| formula | symmetry | system | method | calculated band gap [eV] |
|---|---|---|---|---|
| (010)-oriented LiCNS surface | Pnma | 3.6 Å thick film | N12-SX | 5.82 |